DFT results

With DFT-PBEsol, we obtain for the (10-10) surface of Fe3In (space group P63/mmc) (9.3 Å film) a density of states within about 0.2 eV of the Fermi level of 0.839 states/eV per atom, a spin polarisation near the Fermi level of -34.92 % and a largest spin moment on one atom of 2.420 μB.